Computed values

Y₂AlGaN₄ (space group C2/m) | PET-MAD-S 1.6 (machine-learned potential) | formation energy per atom: -1.3 eV/atom
HfNbAg (space group P4/nmm) | optB88-vdW | formation energy per atom: -0.1 eV/atom
RbMgAuSe2 (space group Cmme) | DFT (r2SCAN) | formation energy per atom: -1.1 eV/atom
RbCsPtF₆ (space group P312) | SevenNet-0 (machine-learned potential) | formation energy per atom: -2.1 eV/atom
Ga₂AlB₂N₅ (space group Imm2) | DFT (LDA) (remark: doubtful: it includes the strain energy of another functional's geometry) | formation energy per atom: -1.0 eV/atom
LiCdSeI (space group R3m) | r2SCAN-L | formation energy per atom: -1.0 eV/atom
Eu₂Rh₄AsP₃ (space group Amm2) | DFT (r2SCAN) | formation energy per atom: -1.0 eV/atom
MgZnK₂F₆ (space group Fm-3m) | PET-MAD-S 1.6 (machine-learned potential) | formation energy per atom: -3.2 eV/atom
Mg3Cd3Zn4Sn2 (space group I4/mmm) | BLYP (remark: doubtful: it includes the strain energy of another functional's geometry) | formation energy per atom: 0.1 eV/atom
Cd₂YAsO₆ (space group R3) | DFT (r2SCAN) | formation energy per atom: -2.0 eV/atom
HgZn₃SSe₃ (space group P3m1) | MACE-MPA-0 (machine-learned potential) | formation energy per atom: -0.6 eV/atom
La3P2Te (space group Immm) | OFR2 | formation energy per atom: -1.8 eV/atom
Ni9Ga2Ge (space group P-3m1) | DFT (r2SCAN) | formation energy per atom: -0.3 eV/atom
Cs₂OsO₂F₄ (space group C2/m) | AM05 (remark: doubtful: it includes the strain energy of another functional's geometry) | formation energy per atom: -2.0 eV/atom
In3GaN4 (space group P-43m) | DFT (LDA) (remark: doubtful: it includes the strain energy of another functional's geometry) | formation energy per atom: -0.3 eV/atom
TaRuAl (space group Cmcm) | AM05 | formation energy per atom: -0.4 eV/atom